Compound  Space group  System  Method  Remark  Result
Sr$_4$In$_2$Au$_6$Sn$_3$Ge$_5$  Fmm2  -  rVV10  -  density of states within about 0.4 eV of the Fermi level 0.305 states/eV per atom
Sc$_4$S$_4$TeSe  C2/m  -  rev-vdW-DF2  -  energy of formation -1.80 eV/atom
intermetallic Ba$_2$IrCuAl$_4$  Amm2  +1.2% biaxial strain in the (100) plane  PBEsol  -  volume 23.4 Å³/atom
In$_2$AlP$_2$As  I4/mmm  -  BEEF-vdW  without LO-TO splitting  top optical phonon 221 cm-1
C$_4$H$_4$Cl$_2$HgN$_2$O  P2$_1$/c  -  HSE06+D3  -  shortest distance from C to its first shell of neighbours 1.078 Å; longest distance from C to its first shell of neighbours 1.371 Å
wolframite InTaO$_4$  -  -  HSE06  -  onset of strong absorption (10 per μm) 5.691 eV; reflectance at 589 nm 12.20 %; refractive index at 589 nm 2.074; extinction coefficient at 589 nm 0.000; refractive index at 193 nm 3.135; extinction coefficient at 193 nm 0.752
intermetallic Ti$_3$Mo$_5$  P4/mmm  -1.2% biaxial strain in the (110) plane  r2SCAN  -  volume 15.5 Å³/atom
Ag4Au5Zn  P2/m  +1% uniaxial strain along [100]  PBEsol  -  volume 16.6 Å³/atom
intermetallic Ti$_6$Co$_5$Ir  Immm  +2% uniaxial strain along [010], other dimensions held  PBEsol  -  net moment 0.41 μB/atom
platinum iron phosphide (PtFeP$_2$)  P2$_1$/m  -  PBEsol  -  mean distance from the Pt site to its 12 nearest neighbours 2.755 Å
AgZnNbO4  I-4  +0.75% biaxial strain in the (001) plane  HSE06  -  lattice constant a 5.263 Å; lattice constant c 8.595 Å; density 4.605 g/cm³; mean distance to the nearest neighbour 1.940 Å; shortest distance from Ag to its first shell of neighbours 2.407 Å; longest distance from Ag to its first shell of neighbours 2.407 Å
Pb$_5$SnS$_5$Se  Pm  -  HSE06  -  volume 26.9 Å³/atom
intermetallic Co$_4$Ni$_3$Pt  P2/m  -  SCAN+rVV10  -  net moment 1.24 μB/atom
thorium iron silicide (ThFe$_2$Si$_2$)  I4/mmm  -3.6% uniaxial strain along [100]  PBEsol  without LO-TO splitting  top optical phonon 440 cm-1
vanadium molybdenum oxide (VMo$_2$O$_8$)  P$\bar{3}$m1  -  SCAN  -  density of states within about 0.4 eV of the Fermi level 0.203 states/eV per atom; spin polarisation near the Fermi level 98.95 %; largest spin moment on one atom 0.907 μB
intermetallic Mg$_3$GaSn$_4$  Pmmm  -  PBEsol  -  density of states within about 0.2 eV of the Fermi level 0.437 states/eV per atom